DFT results

When a two-dimensional crystal of V2MoO8 is calculated with HSE06, the calculated widest gap near the Fermi level is 2.488 eV and the calculated gap between filled and empty levels is 2.488 eV.